DFT results

r2SCAN gives Bi₅Al₂O₁₂ (C2/m) (remark: the magnetic order is undecided) a total magnetic moment per atom of 0.05 μB/atom.
r2SCAN+rVV10 predicts that Ra3Sb2O (Cmcm) has a total magnetic moment per atom of 0.00 μB/atom.
r2SCAN+rVV10 gives Cu₃TaTe₂Se₂ (Cmm2) a total magnetic moment per atom of 0.00 μB/atom.
r2SCAN+rVV10 gives Ag₃VS₄ (P-43m) a total magnetic moment per atom of 0.00 μB/atom.
r2SCAN gives Zn₂Ge₂As₃P (C2) a total magnetic moment per atom of 0.00 μB/atom.
r2SCAN predicts that CeMg₂Rh₃ (P-3m1) has a total magnetic moment per atom of 0.00 μB/atom.
r2SCAN+U predicts that Nd8Cr7IrO24 (P-1) (remark: 4f moments left out) has a total magnetic moment per atom of 0.07 μB/atom.
r2SCAN predicts that NdPtSn (Pnma) (remark: 4f moments left out) has a total magnetic moment per atom of 0.00 μB/atom.
r2SCAN gives hexagonal neodymium phosphate (remark: 4f moments left out) a total magnetic moment per atom of 0.00 μB/atom.
r2SCAN+rVV10 predicts that ordered Hf₁.₅Zr₀.₅C (R-3m) has a total magnetic moment per atom of 0.00 μB/atom.
r2SCAN predicts that breithauptite (nickel antimonide) (P6₃/mmc) has a total magnetic moment per atom of 0.00 μB/atom.
r2SCAN+D4 gives La₄Ir₂Cl (R-3m) a total magnetic moment per atom of 0.00 μB/atom.
r2SCAN gives ordered Ta₀.₀₆₂₅Nb₀.₉₃₇₅B (Cmm2) a total magnetic moment per atom of 0.00 μB/atom.
r2SCAN gives CuAsSe (Pbcn) a total magnetic moment per atom of 0.00 μB/atom.
r2SCAN+rVV10 gives PtIn7Se20 (P1) a total magnetic moment per atom of 0.00 μB/atom.
r2SCAN+U predicts that La16YNi7Ir8O48 (P-1) (remark: the magnetic order is undecided) has a total magnetic moment per atom of 0.01 μB/atom.
r2SCAN gives Ti₃Si (P4₂/n) a total magnetic moment per atom of 0.00 μB/atom.
r2SCAN+rVV10 gives LaPt (Cmcm) a total magnetic moment per atom of 0.00 μB/atom.
r2SCAN+rVV10 predicts that LuMoO4 (P2/c) has a total magnetic moment per atom of 0.00 μB/atom.
r2SCAN predicts that Sr₂MgAl₃ (Cm) has a total magnetic moment per atom of 0.00 μB/atom.
HSE06 gives BaGeMoO₆ (Fddd) a total magnetic moment per atom of 0.00 μB/atom.
r2SCAN+rVV10 gives SbSi₄Te₅ (Immm) a total magnetic moment per atom of 0.00 μB/atom.
r2SCAN+U predicts that Sr₂Mn(PO₄)(P₂O₇) (P2₁/c) (remark: the magnetic order is undecided) has a total magnetic moment per atom of 0.24 μB/atom.
r2SCAN+rVV10 predicts that titanium diberyllide (P6/mmm) has a total magnetic moment per atom of 0.00 μB/atom.
r2SCAN+U+rVV10 gives CrZr₂O₆ (P-1) a total magnetic moment per atom of 0.22 μB/atom.
B3LYP gives Ba₈Sr₇Bi₈In₈TiO₄₈ (P1) a total magnetic moment per atom of 0.00 μB/atom.
r2SCAN predicts that Zr₂ZnIn₃ (I4₁md) has a total magnetic moment per atom of 0.00 μB/atom.
r2SCAN+rVV10 gives Al₃BC₃ (P6₃/mmc) a total magnetic moment per atom of 0.00 μB/atom.
r2SCAN predicts that MgMn2Ni9 (P4/mmm) has a total magnetic moment per atom of 0.99 μB/atom.
r2SCAN+U gives Li2NiSn3O8 (R-3m) a total magnetic moment per atom of 0.00 μB/atom.
HSEsol predicts that Mg₇Cd₂₄ZnTe₃₂ (Fmm2) has a total magnetic moment per atom of 0.00 μB/atom.
r2SCAN+U gives Ca₁₂Fe₈Zr₇TiSi₄O₄₈ (P-1) a total magnetic moment per atom of 0.00 μB/atom.